| Formula | Symmetry | Method | Remark | Result |
|---|---|---|---|---|
| tetragonal Nb2IrZn | P4/mmm, no. 123 | PBEsol | without LO-TO splitting | highest zone-center phonon 224 cm⁻¹ |
| orthorhombic Ti2Nb2CN3 | Amm2, no. 38 | HSE06 | doubtful: it includes the strain energy of another functional's geometry | formation energy -1.04 eV per atom |
| V4Au | I4/m | HSE06 | - | theoretical band gap 0.00 eV |
| tetragonal Cs2TlTaSe4 | I-42m, no. 121 | r2SCAN | - | electron effective mass 1.01 electron masses |